First-principles data

An O atom (bonded to 1 In, 1 Ga and 2 Zn; 2.79 Å from the defect) at an O vacancy holding one H (charge +1; as H on metal; the missing O was bonded to 1 In and 2 Ga; nearest metals Ga at 1.9 Å, Ga at 2.1 Å, In at 2.3 Å, Zn at 2.8 Å and Zn at 3.1 Å) in amorphous InGaZnO4 was studied in LAK on r2SCAN geometries (remark: such values missed their lab check; a learned potential made the glass; includes a lasting rearrangement of the glass), where its quadrupole coupling C_Q of ¹⁷O equals -2.02 MHz.